r²SCAN+rVV10 predicts that Hf0.5Zr0.5O2:(Al,Mo) in the polar Pca2₁ phase, on 12.5% and 6.25% of cation sites respectively (stress-free, one quasi-random Hf13Zr13Al4Mo2O64 cell, uniform polarization reversal through the tetragonal structure) (remark: not checked against measurements; the tetragonal structure is distorted; the reversed state isn't stable) has a ΔE‡ to reach the t phase of 12.8 meV per formula unit.
r²SCAN+rVV10 gives Hf0.5Zr0.5O2:(Sc,P) in the polar Pca2₁ phase, on 9.38% and 9.38% of cation sites respectively (stress-free, one quasi-random Hf13Zr13Sc3P3O64 cell, uniform polarization reversal through the tetragonal structure) (remark: not checked against measurements; the tetragonal structure is distorted; the reversed state isn't stable) a ΔE‡ to reach the t phase of 5.8 meV per formula unit.
r²SCAN+rVV10 gives vacancy-compensated Ca-doped Pca2₁ ZrO2, Ca on 6.25% of cation sites and vacancies on 3.12% of O sites ((001) film at 0% biaxial strain, one quasi-random Zr30Ca2O62 cell, uniform polarization reversal through the tetragonal structure) (remark: not checked against measurements; the polar phase is strongly distorted; the reversed state isn't stable) a ΔE‡ to reach the t phase of 5.9 meV per formula unit.
r²SCAN+rVV10 gives vacancy-compensated Ga-doped Pca2₁ ZrO2, Ga on 12.5% of cation sites and vacancies on 3.12% of O sites ((111) film at 0% biaxial strain, one quasi-random Zr28Ga4O62 cell, uniform polarization reversal through the tetragonal structure) (remark: not checked against measurements; the polar phase is strongly distorted; the reversed state isn't stable) a ΔE‡ to reach the t phase of 4.1 meV per formula unit.